Compound & Space group & Theory & Result \\
\hline
KNaCmNbO5 & P4/nmm & DFT (r2SCAN) & ΔH$_{f}$ -2.85 eV per atom \\
SnB$_{5}$O$_{7}$F$_{3}$ & Cmc2$_{1}$, no. 36 & DFT (r2SCAN) & ΔH$_{f}$ -2.58 eV per atom \\
Bi$_{2}$RbCs$_{2}$Cl$_{9}$ & P321, no. 150 & r2SCAN shifted to the HSE06 gap + spin-orbit coupling & refractive index in the long-wavelength limit 1.93; high-frequency dielectric constant 3.74; optical constant n at 589 nm 2.04; optical birefringence (λ → ∞) 0.004; birefringence Δn at 589 nm 0.001; V$_{d}$ 9.4 \\
PdFr$_{2}$Se$_{2}$ & Immm, no. 71 & r2SCAN+rVV10 shifted to the HSE06 gap & calculated onset–gap separation (E$_{onset}$ − E$_{gap}$) 0.74 eV; threshold energy for direct absorption of 10 per micrometer 2.91 eV; absorption coefficient at 589 nm from direct transitions 0.00 per μm; maximum theoretical PV efficiency for a 0.5-micrometer-thick absorber (direct absorption only) 8.3 % \\
CaY3As4 & P2/c & r2SCAN+rVV10 & average QTAIM atomic volume of Ca 13.7 Å^3; average QTAIM atomic volume of Y 15.6 Å^3; average QTAIM atomic volume of As 34.6 Å^3 \\
VNb$_{4}$MgO$_{12}$ & P1, no. 1 & r2SCAN+U & B/G 1.80; compressional wave velocity 6.25 km s⁻¹; transverse acoustic velocity 3.53 km s⁻¹; Debye sound velocity v$_{D}$ 3.92 km s⁻¹; Debye temperature 509 K; κ$_{min}$ 1.4 W/(m·K) \\
Au$_{4}$CuNi & C2/m, no. 12 & DFT (r2SCAN) & g(E$_{F}$) 0.36 per eV per atom \\
La$_{6}$Ge$_{3}$TeS$_{2}$ & C2/m, no. 12 & r2SCAN+rVV10 & reflectance at a wavelength of 450 nm 34 %; reflectance at a wavelength of 550 nm 30 %; reflectance at a wavelength of 633 nm 32 %; reflectance at a wavelength of 650 nm 33 % \\